Task: estimate the HSE06 result for Ti on Hf's site in HfZrO4 (space group Pc) (polar orthorhombic phase, Hf and Zr in alternate (001) planes, charge +2, spin 1, about C1 symmetry, nucleus: O with 1 Ti at 2.08 Å, 1 Hf at 2.14 Å, 1 O at 2.24 Å and 1 Zr at 2.34 Å, 2.59 Å from the atom with the most spin) (remark: a lower, rearranged state exists).
Answer: isotropic ¹⁷O hyperfine constant A$_{iso}$ -34.2 MHz, ¹⁷O dipolar hyperfine coupling T (A∥ = a$_{iso}$ + 2T) -38.8 MHz, C$_Q$(¹⁷O) -6.94 MHz, asymmetry of the EFG tensor 0.17, atomic spin population (Voronoi partitioning) 0.541 electrons and spin-up minus spin-down s occupation in the atom's PAW sphere 0.012 electrons

Task: estimate the r²SCAN on HSE06 geometries result for interstitial F next to interstitial H in alpha-quartz SiO2 (space group P3221) (charge -1, spin 1/2, about C1 symmetry, nucleus: O with 2 Si at 1.60 to 1.70 Å, 2.29 Å from the atom with the most spin) (remark: this charge is never the stable one; in a test radical the isotropic part was over 25% off the all-electron value).
Answer: isotropic ¹⁷O hyperfine constant A$_{iso}$ -34.9 MHz and ¹⁷O dipolar hyperfine coupling T (A∥ = a$_{iso}$ + 2T) -9.60 MHz

Q: What does HSE06 give for Mg on Sn's site in rutile SnO2 (space group P42/mnm) (charge +1, spin 3/2, about Cs symmetry, nucleus: O with 2 Sn at 2.16 to 2.18 Å and 1 Mg at 2.22 Å, with the most spin, mean of 3 alike) (remark: a lower, rearranged state exists; the ground state is unsure)?
A: The isotropic ¹⁷O hyperfine constant A$_{iso}$ is -17.1 MHz, the ¹⁷O dipolar hyperfine coupling T (A∥ = a$_{iso}$ + 2T) is -44.3 MHz, the C$_Q$(¹⁷O) is -14.1 MHz, the asymmetry of the EFG tensor is 0.27, the atomic spin population (Voronoi partitioning) is 0.923 electrons and the spin-up minus spin-down s occupation in the atom's PAW sphere is 0.013 electrons.

Task: estimate the DD-PBE0 on HSE06 geometries result for the vacancy-F pair (v$_{\mathrm{In}}$–F$_{\mathrm{O}}$) in c-indium(III) oxide (charge -1, spin 1/2, on the In site with 6 O at a mean 2.19 Å, about C1 symmetry, nucleus: O with 4 In at 2.17 to 2.26 Å, 2.66 Å from the atom with the most spin) (remark: this charge is never the stable one).
Answer: isotropic ¹⁷O hyperfine constant A$_{iso}$ -11.4 MHz, ¹⁷O dipolar hyperfine coupling T (A∥ = a$_{iso}$ + 2T) -11.4 MHz, C$_Q$(¹⁷O) -0.98 MHz and atomic spin population (Voronoi partitioning) 0.062 electrons

Task: estimate the DD-PBE0 on HSE06 geometries result for Fe replacing Hf in monoclinic hafnia (charge -2, spin 2, about C1 symmetry, nucleus: O with 2 Hf at 1.96 to 2.05 Å and 1 Fe at 2.09 Å, 2.09 Å from the atom with the most spin).
Answer: isotropic ¹⁷O hyperfine constant A$_{iso}$ -10.9 MHz, ¹⁷O dipolar hyperfine coupling T (A∥ = a$_{iso}$ + 2T) -1.86 MHz, C$_Q$(¹⁷O) 0.46 MHz and atomic spin population (Voronoi partitioning) 0.041 electrons

Task: estimate the DD-PBE0 on HSE06 geometries result for the F-Mg pair (F$_{\mathrm{i}}$–Mg$_{\mathrm{Zn}}$) in monoclinic IGZO (space group No. 10) (Ga and Zn ordered in rows, charge 0, spin 1/2, about C1 symmetry, nucleus: O with 1 Ga at 1.81 Å, 1 Zn at 2.08 Å and 1 Mg at 2.18 Å, with the most spin) (remark: a lower, rearranged state exists).
Answer: isotropic ¹⁷O hyperfine constant A$_{iso}$ -43.5 MHz, ¹⁷O dipolar hyperfine coupling T (A∥ = a$_{iso}$ + 2T) -101 MHz, C$_Q$(¹⁷O) -9.90 MHz and atomic spin population (Voronoi partitioning) 0.632 electrons

Task: estimate the DD-PBE0 on HSE06 geometries result for an O interstitial in β-gallium(III) oxide (space group No. 12) (charge -1, spin 1/2, about Ci symmetry, nucleus: O with 2 Ga at 2.00 Å and 2 O at 2.13 Å, part of the defect and with the most spin) (remark: this charge is never the stable one).
Answer: isotropic ¹⁷O hyperfine constant A$_{iso}$ -44.1 MHz, ¹⁷O dipolar hyperfine coupling T (A∥ = a$_{iso}$ + 2T) -118 MHz, C$_Q$(¹⁷O) -10.2 MHz and atomic spin population (Voronoi partitioning) 0.705 electrons

Task: estimate the DD-PBE0 on HSE06 geometries result for the vacancy-Cu pair (v$_{\mathrm{Zn}}$–Cu$_{\mathrm{Zn}}$) in zinc(II) oxide (charge -1, spin 1, about Cs symmetry, nucleus: O with 1 Cu at 1.93 Å and 3 Zn at 1.96 to 2.00 Å, 1.93 Å from the atom with the most spin).
Answer: isotropic ¹⁷O hyperfine constant A$_{iso}$ -6.40 MHz, ¹⁷O dipolar hyperfine coupling T (A∥ = a$_{iso}$ + 2T) 3.93 MHz, C$_Q$(¹⁷O) 0.79 MHz and atomic spin population (Voronoi partitioning) 0.086 electrons